Simulation summary

r2SCAN+U predicts that alpha-MnMoO4 has a m* of holes at 25° from the normal to (001) of 2.8 mₑ and a hole effective mass along the b axis of 3.5 mₑ. r2SCAN meta-GGA predicts that Na3Ce2PrS6 (C2/m) has a hole effective mass along the b axis of 33 mₑ and a hole mass along the a-axis of 33 mₑ. r2SCAN meta-GGA predicts that NaBiO2 (C2/c) has a hole effective mass at 20° from the c axis of 0.45 mₑ, a hole effective mass along the b axis of 0.99 mₑ and a hole effective mass at 20° from the normal to the bc plane of 3.0 mₑ. r2SCAN+rVV10 predicts that CeBr2Cl2 (P2/c) has an effective mass of holes in the [101] direction of 2.5 mₑ, a hole effective mass along the b axis of 4.5 mₑ and an effective mass of holes in the [10−1] direction of 16 mₑ. r2SCAN meta-GGA gives KCuPd2F8 (P-1) an effective mass of holes in the [1−10] direction of 1.3 mₑ and a m*_h (3° off [110]) of 40 mₑ. r2SCAN+U+rVV10 predicts that TlCaTiCl6 (C2/c) has a m*_h (14° off [10−1]) of 3.4 mₑ, a hole effective mass along the b axis of 11 mₑ and a m*_h (21° off [101]) of 15 mₑ. r2SCAN+rVV10 gives Cs2PtI4 (I4/mmm) a valence-band hole effective mass within the ab plane of 6.0 mₑ and a hole effective mass along the c axis of 2.5 mₑ. r2SCAN+rVV10 gives Np2H2I3Cl (P3m1) a valence-band hole effective mass within the ab plane of 7.4 mₑ. r2SCAN+rVV10 predicts that K2Cu2ZrTe4 (C222) has a hole effective mass along the b axis of 0.40 mₑ, a hole mass along the a-axis of 0.95 mₑ and a hole effective mass along the c axis of 1.1 mₑ. r2SCAN+rVV10 gives CuAlP2S6 (R3) a valence-band hole effective mass within the ab plane of 0.87 mₑ and a hole effective mass along the c axis of 42 mₑ. r2SCAN+rVV10 predicts that NaPb2AcSe4 (I4/mmm) has a valence-band hole effective mass within the ab plane of 0.16 mₑ and a hole effective mass along the c axis of 0.25 mₑ. r2SCAN meta-GGA predicts that BaYGa3O7 (Cmm2) has a hole effective mass along the b axis of 3.6 mₑ, a hole mass along the a-axis of 15 mₑ and a hole effective mass along the c axis of 30 mₑ. r2SCAN+rVV10 predicts that C12H14N6Ni (P-1) has a hole effective mass along the b axis of 1.7 mₑ and a hole effective mass at 2° from the normal to the bc plane of 24 mₑ. r2SCAN+rVV10 gives MnBr2F8 (P-1) a m*_h (22° off [111]) of 3.7 mₑ, a hole effective mass at 9° from the c axis of 14 mₑ and a m*_h (14° off [1−10]) of 34 mₑ. r2SCAN+rVV10 gives In4S3 (Pnnm) a hole effective mass along the b axis of 0.18 mₑ, a hole mass along the a-axis of 0.45 mₑ and a hole effective mass along the c axis of 1.7 mₑ. r2SCAN+rVV10 predicts that Rb5NpS6 (C2/m) has a hole effective mass at 18° from the c axis of 2.7 mₑ, a hole effective mass at 18° from the normal to the bc plane of 6.0 mₑ and a hole effective mass along the b axis of 11 mₑ. r2SCAN meta-GGA predicts that ordered Na0.625Li0.375Cl (R-3m) has a valence-band hole effective mass within the ab plane of 2.7 mₑ and a hole effective mass along the c axis of 3.1 mₑ. r2SCAN meta-GGA predicts that CaGeF6 (P312) has a hole effective mass along the c axis of 39 mₑ. r2SCAN+U+rVV10 gives CsMnRhCl6 (P312) a valence-band hole effective mass within the ab plane of 11 mₑ and a hole effective mass along the c axis of 22 mₑ. r2SCAN+rVV10 gives C6H6F4N4O8 (P21/c) a hole mass along the a-axis of 7.6 mₑ. r2SCAN+U predicts that BaSr2MnO5 (I4/mcm) has a valence-band hole effective mass within the ab plane of 4.4 mₑ and a hole effective mass along the c axis of 0.79 mₑ. r2SCAN meta-GGA predicts that K3Tl3ZrO8 (R-3m) has a valence-band hole effective mass within the ab plane of 1.6 mₑ and a hole effective mass along the c axis of 5.6 mₑ. r2SCAN meta-GGA gives ScVO4 (P21/c) a hole effective mass at 2° from the c axis of 1.7 mₑ, a hole effective mass along the b axis of 1.9 mₑ and a hole effective mass at 2° from the normal to the bc plane of 4.7 mₑ. r2SCAN+U predicts that Mn6O5F7 (P1) has a hole effective mass at 21° from the normal to the bc plane of 1.7 mₑ and a m*_h (16° off [110]) of 3.8 mₑ.